First-principles data

Calculations on Sc$_{4}$HfRu$_{5}$ [P4/mmm] with DFT (r2SCAN) yield a C11 of 299 GPa, a C12 of 95.6 GPa, a C13 of 95.4 GPa, a C33 of 290 GPa, a C44 of 50.7 GPa and a C66 of 57.2 GPa.